Computed values

| formula | space group | method | band gap pressure coefficient [meV/GPa] | theoretical hydrostatic deformation potential of the gap (dE_g/dlnV) [eV] | theoretical volume deformation potential of the minimum direct band gap [eV] | d ln μ/d ln V of the magnetic moment μ | hydrostatic bulk modulus [GPa] |
|---|---|---|---|---|---|---|---|
| Y2W2O7 (yttrium tungsten oxide) | C2/m, no. 12 | r2SCAN+U | -4.2 | 0.81 | 0.97 | 0.25 | 193 |